Simulation summary

According to r²SCAN, Ti4Mo3Ga (space group Pmmm) has a spectral reflectance R(λ) at 450 nm of 54 %, a spectral reflectance R(λ) at 550 nm of 58 %, a spectral reflectance R(λ) at 633 nm of 60 % and a spectral reflectance R(λ) at 650 nm of 60 %.

At the r²SCAN level, Ag6(AsF6)F6 (space group R-3) shows a net magnetic moment μ of 0.1 μB per atom.